DFT results

crystal; symmetry; case; functional; remark; result
ferroelectric orthorhombic O2Zr; -; Mo_Zr; DD-RSH-CAM; -; "distance from the Mo atom to its nearest neighbour, O (charge +2) 1.74 Å; displacement of the Mo atom from the lattice site (charge +2) 0.14 Å; distance from the Mo atom to its nearest neighbour, O (charge +1) 1.88 Å; displacement of the Mo atom from the lattice site (charge +1) 0.04 Å; distance from the Mo atom to its nearest neighbour, O (charge 0) 2.02 Å; displacement of the Mo atom from the lattice site (charge 0) 0.05 Å"
bare, unpassivated (110) RuAl; -; "surface Ru atom (bonded to 6 Al and 4 Ru, and to Cl and Al of the adsorbate; 0.1 Å above the adsorbate-free surface's top heavy atom; one of 2 alike) beside intact adsorbed AlCl3, adsorption density 1.00 nm⁻²"; r2SCAN ΔSCF on r2SCAN+rVV10 geometries; "its lab check passed, but had no case like this; its calibration, in a metal, may not carry over; at best metastable, as a reacted form is lower"; core-level Ru 3d5/2 binding energy (from the Fermi level, calibrated to one measured line) 278.81 eV
Mg and Ti co-doped wurtzite AlN (8.33% and 8.33% of cation sites, respectively); -; (0001) film, -2% biaxial strain, one Al40Mg4Ti4N48 SQS; r2SCAN+rVV10; this method missed its lab check; "optical permittivity perpendicular to c 4.54; optical permittivity along c 4.89"
ordered Hf0.5Zr0.5O2; Pc, No. 7; Co_Hf, overall spin moment 3 μB when the defect charge is -2, 2 μB when it is -3; HSE; "the host also self-traps holes; such energies were too low in their lab check"; vertical emission energy if radiative (hole capture at charge -3) 4.10 eV
wurtzite Al0.75Sc0.25N alloyed with Ga at 8.33% of the cation sites; -; (0001) film, εxx = εyy = +3%, single SQS cell (Al32Sc12Ga4N48), lowest unconstrained switching pathway found, 48 f.u. switched; HSE06 on r2SCAN+rVV10 geometries; -; calculated band gap (at the transition state) 3.77 eV
gaseous InCl(OMe); -; name: chloro(methoxo)indium; ωB97M-V//ωB97X-D3(BJ); -; "In 5s share of the orbital emptied by vertical ionization 41 %; O 2p share of the orbital emptied by vertical ionization 19 %; Cl 3p share of the orbital emptied by vertical ionization 16 %; In 5p share of the orbital emptied by vertical ionization 15 %; share of the orbital emptied by vertical ionization that lies outside the free atoms' occupied shells 6 %; root-mean-square radius of the orbital emptied by vertical ionization 2.0 Å"
the product complex of the gas-phase silylation Al(N(CH3)2)3 + SiH4 → Al(N(CH3)2)2(SiH3) + HN(CH3)2; -; singlet; ωB97X-D3(BJ); -; "Al-N distance (bond that the reaction breaks) 2.06 Å; Al-N Mayer bond order (bond that the reaction breaks) 0.53; H-Si distance (bond that the reaction breaks) 3.39 Å; H-Si Mayer bond order (bond that the reaction breaks) 0.00; Al-Si distance (bond that the reaction forms) 2.46 Å; Al-Si Mayer bond order (bond that the reaction forms) 0.95"
a-SiO2 with 4.1 Si-CH3 groups/nm²; -; etch step (*O)2Si(CH3)2 + HF(g) → (*O)SiF(CH3)2 + *OH (HF breaking the Si-O back bond), Si site, starting coordination 2 O (1.64, 1.65 Å) + 2 C (1.84, 1.85 Å), rupture of the 1.65 Å bond, lateral cell area 1.45 nm²; HSE06-D3(BJ)//r2SCAN+rVV10; "r2SCAN+rVV10 missed its lab check on barriers; may include the release of crowding strain; one patch of a glass that a learned potential made; one site of one small amorphous model"; "activation barrier (from the adsorbed state) 1.44 eV; transition-state energy (relative to the separated reactants) 1.04 eV; reverse barrier 1.28 eV"
tin on the gallium site with added hydrogen near the interface of a-Al2O3 on a-InGaZnO4; -; d_int = 6.9 Å (in a-InGaZnO4, from interface #1); r²SCAN; "one site in one model; includes a wider rearrangement of the stack; not checked against measurements"; passivation reaction energy (negative if exothermic) exchanging atoms with H2 molecules (Fermi level at mid-gap of amorphous InGaZnO4) -1.95 eV
gaseous SiF3(dmp)⁺; -; doublet, rearranged, cation of: (3-dimethylaminopropyl)trifluorosilane; ωB97X-D3(BJ); -; "Hirshfeld charge on the Si atom 0.60 e; least positive Hirshfeld charge on one F atom -0.18 e; most positive Hirshfeld charge on one F atom -0.16 e; Hirshfeld spin population on the Si atom 0.00; Hirshfeld spin population on each F atom 0.00"
substitutional Ti on the Ta site in amorphous Ru37Ta37N26; -; averaged over the different sites; RPBE on r2SCAN geometries; "not checked against measurements; a learned potential made the glass; only 2 sites gave a value; sites were chosen for an easy hop of the host's atom"; "binding energy to a neighbouring Ta vacancy (positive if they attract) -0.07 eV; barrier to hop into a neighbouring Ta vacancy 0.97 eV; activation energy of the vacancy hop relative to Ta's own (barrier difference less binding) -0.45 eV"
gas-phase dissociation Ph⁻ → C6H4 (SMILES c1ccccc#1) + H⁻; -; parent molecule: phenyl radical; ωB97M-V//ωB97X-D3(BJ); not checked against measurements; dissociation energy at 0 K 3.99 eV
second transition state in the aqueous oxidation of the Si-H bond of Si(SiH3)3-H (a cluster model of silicon) by ClO⁻; -; "3 further explicit waters, etchant at 1 mol/L, multistep oxidation; at this point: H-O forms, Si-H breaks and O-Cl breaks"; B3LYP-D4/C-PCM; -; "Si-H distance (bond to the leaving group) 1.570 Å; magnitude of the imaginary frequency 465 cm-1"
a-Ga-Zn-O (Ga:Zn = 2:1) containing an H_i defect; -; charge state +1, OH group bound to Ga (1.83 Å) and Zn (1.95 Å) through O, H···O distance to the next O 1.53 Å; r²SCAN; "a learned potential made the glass; this method's wavenumbers just missed their lab check"; "harmonic O-H stretch wavenumber 2764 cm-1; O-H bond length 1.012 Å; Bader charge of H 0.63 e"
short-circuited Cu(111)/Pca2_1-ZrO2(001)/Cu(111) heterostructure; -; film: 8 cation layers, single domain, electrodes: FCC Cu strained to film, interfaces: abrupt, polarization reference: cubic fluorite; PBEsol on r2SCAN+rVV10 geometries; the same calculation in HSE06 missed its lab check; "electron barrier (interface that the polarization points away from) 1.70 eV; electron barrier (interface that the polarization points toward) 1.99 eV; hole barrier (interface that the polarization points away from) 2.14 eV; hole barrier (interface that the polarization points toward) 1.85 eV"
gaseous SbI3; -; name: antimony triiodide; ωB97X-D3(BJ); -; "Sb-I distance (center to ligand) 2.663 Å; I-Sb-I angle 98 degrees"
monoclinic HfO2; -; B_Hf, charge +1, spin 1, about C1 symmetry, nucleus: B with 3 O at 1.36 to 1.40 Å and 1 Hf at 2.55 Å, part of the defect, 3.08 Å from the atom with the most spin; r2SCAN on HSE06 geometries; a lower, rearranged state exists; "quadrupole coupling eQVzz/h of ¹¹B 3.44 MHz; net spin on the atom (in its Voronoi cell) -0.001 electrons"
gas-phase dissociative ionization e⁻ + isoprene → CH3C(CH2)CCH2⁺ + H + 2 e⁻; -; parent molecule: 2-methyl-1,3-butadiene; CCSD(T)//ωB97X-D3(BJ); -; thermochemical threshold energy at 0 K 11.67 eV
SrSnO3 crystallized in a perovskite lattice; -; single-domain (110) film, -2% biaxial epitaxial strain, Pnma, apc ≤ bpc, at 0 K and constant strain; DFT-LDA; not checked against measurements; "lowest principal static permittivity 13.6; middle principal static permittivity 13.9; highest principal static permittivity 15.4"
aqueous protolysis reaction [Co(NH3)4(H2O)2]³⁺ ⇄ [Co(NH3)4(OH)(H2O)]²⁺ + H⁺; -; -; ωB97M-V/SMD//B3LYP-D4 with no outer waters and a literature proton hydration energy; "this method missed its lab check; the method's mean absolute error on like measurements is 4.1 log units"; "pKa at 25 °C -0.1; standard Gibbs energy of reaction at 25 °C -0.6 kJ/mol"
amorphous TiO2 with 4.1 OH per nm²; -; "reaction O-H* + Ru(tmm)(CO)3 → O-Ru(CO)3(tmm·H)* (Ru(tmm)(CO)3 = tricarbonyl(trimethylenemethane)ruthenium) at a full inhibitor layer of ethanol (bound by EtOH + OH* → C2H5O* + H2O; 4.1 per nm²), less one molecule per cell,, 1.46 nm² cell"; optB88-vdW//r2SCAN+rVV10; "not checked against measurements; one patch of a glass that a learned potential made"; "transition-state energy (relative to the separated reactants) 0.61 eV; activation barrier (from the adsorbed state) 1.41 eV; shift of the transition-state energy by the inhibitor (inhibited less uninhibited surface, each at its best site) 0.51 eV; reaction energy (from the separated reactants to the adsorbed products) -0.63 eV"
bare (0001) face of ruthenium; -; "reaction [C4H10O3P]H* + Hf(MeCp)2Me(OMe) → [C4H10O3P]Hf(MeCp)2(OMe)* + CH4 (Hf(MeCp)2Me(OMe) = methoxo(methyl)bis(methylcyclopentadienyl)hafnium) at a full inhibitor layer of butylphosphonic acid (bound by BuPO3H2 → PC4H10O3* + ½ H2; 5.7 per nm²), 10 Pa gas pressure, 1.57 nm² cell"; transition-state theory on optB88-vdW//r2SCAN+rVV10; "not checked against measurements; from a constrained structure, not a true saddle; its electronic state is in doubt; the reference layer relaxed to a lower form; with estimated vibrations"; "Arrhenius activation energy of the reaction from the adsorbed state (250 °C) 6.37 eV; log10 of the rate constant of the reaction from the adsorbed state in s⁻¹ (250 °C) -50.9; log10 of the reaction probability per collision (250 °C) -62.0"
WSi2; I4/mmm; C11b structure, in uniaxial strain normal to (110), lateral lattice held; r²SCAN; -; longitudinal modulus (at small strain) 506 GPa
isolated neutral Fe–Se atom pair; -; lowest electronic state found, relative to the separated-atom limit; scalar-relativistic ωB97M-V; not checked against measurements; "interaction energy (0.6 Å apart) 792.6 eV; interaction energy (0.7 Å apart) 469.8 eV; interaction energy (0.8 Å apart) 281.7 eV; interaction energy (0.9 Å apart) 170.3 eV; interaction energy (1 Å apart) 103.1 eV; interaction energy (1.1 Å apart) 64.02 eV"
the gas-phase reaction Ga(nPr)3 → GaH(nPr)2 + propene; -; -; PBE0-D3(BJ); the same calculation in ωB97M-V missed its lab check; "activation enthalpy at 298 K (one step) 130.7 kJ/mol; activation entropy at 298 K and 1 bar (one step) 2 J/(mol K)"
amorphous SiBCN with 8 at.% H (Si28B24N54C8H10 model); -; reaction B-N + HF → B-F + H-N of one molecule with one B-N bond, transition-state structure, one representative bond of initial length 1.43 Å between the attacked B (bound to 3 N) and the departing N (bound to 3 B, at 111° and 123° to the bond); r2SCAN+rVV10; "the glass is a bond-switching model; the attacked bond doesn't fully break"; "Bader charge of the attacked B 2.29 e; Bader charge of the leaving N -2.17 e; Bader charge of the molecule's F -0.77 e; Bader charge of the transferred H 0.60 e"
tetragonal (P42/nmc) HfO2 with Mg on 6.25% of the cation sites and compensating vacancies on 3.12% of the O sites; -; stress-free, one quasi-random Hf30Mg2O62 cell; DFT-LDA; "not checked against measurements; the tetragonal cell is distorted, and is tetragonal only on average"; "shortest edge of the pseudocubic cell 5.015 Å; middle edge of the pseudocubic cell 5.017 Å; longest edge of the pseudocubic cell 5.076 Å"
beta-Si3N4; P63/m; Al on Si's site next to interstitial O, charge +1, spin 1, about C1 symmetry, nucleus: N with 2 Si at 1.73 to 1.75 Å and 1 Al at 1.83 Å, 3.0 Å from the atom with the most spin; HSE; -; "isotropic ¹⁴N hyperfine coupling a 9.23 MHz; axial ¹⁴N hyperfine coupling b (A∥ = a + 2b) 11.4 MHz; net spin on the atom (in its Voronoi cell) 0.447 electrons; net s spin on the atom (in its PAW sphere) 0.012 electrons; net p spin on the atom (in its PAW sphere) 0.310 electrons"
a-InGaZnO4 cooled at a rate of 3 × 10¹² K/s; -; "O atom (bonded to 2 In and 2 Zn; 2.32 Å from the defect) at an O vacancy (charge +2; the missing O was bonded to 2 In, 1 Ga and 1 Zn; nearest metals Zn at 2.0 Å, In at 2.4 Å, Ga at 2.6 Å, In at 2.8 Å and Zn at 3.2 Å)"; HSE06 on r2SCAN geometries; "such values missed their lab check; a learned potential made the glass"; quadrupole coupling C_Q of ¹⁷O -4.05 MHz
α-Al2O3; R-3c, No. 167; C_O, charge +1, spin 1/2, about C1 symmetry, nucleus: O with 4 Al at 1.84 to 2.17 Å, 2.51 Å from the atom with the most spin; HSE; this charge is never the stable one; net p spin on the atom (in its PAW sphere) 0.045 electrons
loss of one H atom from adsorbed CH3CO to the Ni(111) surface, leaving CH2CO* and H*; -; -; harmonic transition-state theory on r2SCAN+rVV10//rev-vdW-DF2; the same calculation in rev-vdW-DF2 missed its lab check on barriers; "log10 of the forward rate constant in s⁻¹ (200 °C) 5.7; log10 of the forward rate constant in s⁻¹ (300 °C) 6.8; log10 of the forward rate constant in s⁻¹ (400 °C) 7.7; log10 of the backward rate constant in s⁻¹ (300 °C, per site at unit coverages) 7.0"
bare Cu(100); -; ordered monolayer of the alkyne C20H38 (R-C≡CH → RCC* + ½ H2, R = octadecyl); BEEF-vdW on rev-vdW-DF2 geometries; this kind of calculation missed its lab check; packing density with the lowest energy per molecule (out of 3.94, 4.51 and 5.26) 3.94 molecules/nm²